DFT results

formula	symmetry	case	theory	remark	result
Zr-Au-Zn compound Zr<sub>3</sub>Au<sub>2</sub>Zn<sub>4</sub>	C2/m, no. 12	(001) surface, d<sub>slab</sub> = 21.0 Å	optB88-vdW	-	density of states within about 0.2 eV of the Fermi level 0.721 states/eV per atom
Nb2WTiC4	R3m	(11-20) surface, 4.6 Å film	HSE06 hybrid DFT	doubtful: it includes the strain energy of another functional's geometry	surface energy 3.41 J/m2
Sr-Au-Ag compound Sr<sub>2</sub>Au<sub>3</sub>Ag	Cm, no. 8	neutral vacancy on the Au sublattice (site 3 of 3), 24 atoms/cell	DFT (PBEsol)	-	density of states within about 0.4 eV of the Fermi level 0.335 states/eV per atom
Fe<sub>3</sub>Ni<sub>20</sub>B<sub>6</sub> (iron nickel boride)	Fm-3m, no. 225	-	optB86b-vdW	-	density of states within about 0.4 eV of the Fermi level 0.775 states/eV per atom; spin polarisation near the Fermi level -26.19 %; largest spin moment on one atom 3.042 μB
(11-20)-oriented Al<sub>5</sub>As<sub>2</sub>Sb<sub>3</sub> surface	R3m, no. 160	d<sub>slab</sub> = 8.4 Å	SOGGA	-	ionization potential 4.97 eV
Mo-Ir compound MoIr<sub>8</sub>	I4/mmm, no. 139	(100) surface, d<sub>slab</sub> = 4.1 Å	r2SCAN meta-GGA	-	density of states within about 0.2 eV of the Fermi level 1.082 states/eV per atom
Sr-Pt-In compound SrPtIn	P2<sub>1</sub>3, no. 198	(001) surface, d<sub>slab</sub> = 7.0 Å	r2SCAN meta-GGA	-	density of states within about 0.2 eV of the Fermi level 0.426 states/eV per atom
(101)-oriented alpha-TeO<sub>2</sub> surface	-	d<sub>slab</sub> = 8.1 Å	WC	doubtful: it includes the strain energy of another functional's geometry	surface energy 0.61 J/m2
LiC<sub>2</sub>HO<sub>2</sub>	P-1, no. 2	-	optB88-vdW	-	calculated band gap 3.13 eV
Re-Ni compound ReNi<sub>4</sub>	I4/m, no. 87	-	HSE06 hybrid DFT	-	calculated band gap 0.00 eV
Ir-Rh compound Ir<sub>3</sub>Rh	I4/mmm, no. 139	(100) surface, d<sub>slab</sub> = 9.5 Å	r2SCAN meta-GGA	-	mean distance to the nearest neighbour 2.642 Å; distance between the film's outermost nuclei 7.539 Å; shortest distance between two atoms 2.611 Å
Cu-Zn compound Cu<sub>2</sub>Zn<sub>3</sub>	Fdd2, no. 43	(100) surface, d<sub>slab</sub> = 4.3 Å	optB88-vdW	-	surface energy 1.29 J/m2
BaRh<sub>4</sub>SO<sub>7</sub>	Cm, no. 8	pair arrangement: intermediate	PBE0	-	calculated widest gap near the Fermi level 1.906 eV; calculated gap between filled and empty levels 0.857 eV
VIrGa	P-62m	-	HISS	-	calculated band gap 0.00 eV
Ba<sub>4</sub>Bi<sub>2</sub>S (barium bismuth sulfide)	C2/m, no. 12	(100) surface, d<sub>slab</sub> = 12.3 Å	DFT (PBEsol)	-	surface energy 0.54 J/m2
Ba2CoN2	C2/m	(010) surface, 11.2 Å film	HSE06 hybrid DFT	doubtful: it includes the strain energy of another functional's geometry	surface energy 0.36 J/m2
Y-Pd-Zn-Ga compound YPd<sub>2</sub>ZnGa<sub>2</sub>	P-3m1, no. 164	(11-20) surface, d<sub>slab</sub> = 8.5 Å	HSE06 hybrid DFT	-	work function 4.26 eV
Ta-Pt-Al compound Ta<sub>2</sub>PtAl<sub>3</sub>	R-3m, no. 166	neutral vacancy on the Ta sublattice, supercell size: 24 atoms, reference: pure elements	r2SCAN meta-GGA	-	formation energy 3.59 eV
LaMo6Se8	R-3	Br substituting for Se (4-fold site), 1 in 16	DFT (PBEsol)	-	substitution energy 0.28 eV
CuInHfSe<sub>4</sub> (copper indium hafnium selenide)	Imma, no. 74	neutral vacancy on the Se sublattice (next to 1 Cu, 1 Hf and 2 In), supercell size: 28 atoms, reference: pure elements	DFT (PBEsol)	-	formation energy 2.49 eV
Ti-Ag-Zn compound TiAg<sub>3</sub>Zn<sub>12</sub>	P4/mmm, no. 123	neutral Ti-on-Zn antisite (site 5 of 5), supercell size: 32 atoms, reference: pure elements	HSE06 hybrid DFT	doubtful: it includes the strain energy of another functional's geometry	formation energy 0.53 eV
CsF2	I4/mmm	K substituting for Cs, 20% K	HSE12s+SOC	doubtful: the cell isn't fully relaxed	density of states within about 0.4 eV of the Fermi level 0.449 states/eV per atom
Ca4MgAg	P4/mmm	Li substituting for Ag, 1 in 4	DFT (PBEsol)	-	density of states within about 0.4 eV of the Fermi level 0.931 states/eV per atom
(100)-oriented Y<sub>4</sub>CSn<sub>2</sub> surface	I4/mmm, no. 139	d<sub>slab</sub> = 11.8 Å	SG4	-	work function 3.20 eV
Ta-Ni compound Ta<sub>2</sub>Ni<sub>5</sub>	Ibam, no. 72	-	PET-OMat-S (machine-learned potential)	-	lowest optical phonon at the zone centre (negative if imaginary) -27.55 cm⁻¹
SnHg3Se4	Pmn21	(010) surface, 15.0 Å film	SCAN+rVV10	-	electron affinity 4.00 eV
Mn2TiS4	Cm	(010) surface, 4.8 Å film	r2SCAN meta-GGA	doubtful	surface energy 0.64 J/m2
Cu<sub>2</sub>AlGaTe<sub>4</sub> (copper aluminum gallium telluride)	C2, no. 5	-	HSE06 hybrid DFT	doubtful: it includes the strain energy of another functional's geometry	energy of mixing from CuGaTe2 and CuAlTe2 in the I-42d structure 0.480 meV/atom
Hg<sub>4</sub>ZnS<sub>5</sub> (mercury zinc sulfide)	I-4m2, no. 119	(100) surface, d<sub>slab</sub> = 6.1 Å	HSE12	-	electron affinity 4.06 eV
Mg2ZrO4	I41/amd	Au substituting for Mg, 1 in 8	r2SCAN meta-GGA	-	lattice constant a 6.143 Å; lattice constant c 8.782 Å; mean distance from the doped site to its 6 nearest neighbours 2.318 Å; change in volume per atom 3.007 %
CaY3Bi4	P2/c	(110) surface, 11.2 Å film	vdW-DF3-opt2	-	calculated band gap 0.00 eV
monoclinic Mg₃Cd₃SeSTe₄	Cm	-	r2SCAN meta-GGA	-	electron effective mass 0.16 m_e